Calculated properties

Sc2GaSb (space group Cmcm), -3.6% uniaxial strain parallel to [001]
functional: r2SCAN meta-GGA
volume per atom: 22.5 Å³/atom

Pt5CuP (space group P4/mmm), -0.75% (001) biaxial strain
functional: GGA-PBEsol
volume per atom: 14.5 Å³/atom

Nb3HfSi2Sn2 (space group P-6m2)
functional: GGA-PBEsol
volume per atom: 19.2 Å³/atom

TaTi2O6 (space group P-31c)
functional: GGA-PBEsol
volume per atom: 10.7 Å³/atom

ilmenite-type ZnSnO3
functional: WC
volume per atom: 11.6 Å³/atom

N (space group P21), under 2 GPa
functional: r²SCAN+D3(BJ)
volume per atom: 15.7 Å³/atom

HfTiZr4Ga4 (space group P4/m)
functional: HISS
volume per atom: 19.3 Å³/atom

CdHgSeTe (space group Pmm2), +3% (010) biaxial strain
functional: vdW-DF2
volume per atom: 37.7 Å³/atom

Au2SnSb (space group P4/mmm), -0.8% uniaxial strain parallel to [110]
functional: GGA-PBEsol
volume per atom: 22.4 Å³/atom

NiFe3O6 (space group Cmmm)
functional: r2SCAN meta-GGA
volume per atom: 10.3 Å³/atom

MgCdSSe (space group R3m), +1.5% uniaxial strain parallel to [0001]
functional: GGA-PBEsol
volume per atom: 25.5 Å³/atom

CsLaSn2O6 (space group P4/mmm), -1.5% uniaxial strain parallel to [001]
functional: SevenNet-0 (machine-learned potential)
volume per atom: 14.2 Å³/atom